low-density a-InGaZnO4 (5.24 g/cm³) with interstitial H, site mean by HISS (remark: a learned potential made the glass; not checked against measurements; in r2SCAN it would probably ionise first at some sites; a larger cell would probably lower r2SCAN's barrier at some sites) -> minimum one-step migration barrier of H from a metal cation to a lattice oxygen, giving OH, in the -1 charge state 1.34 eV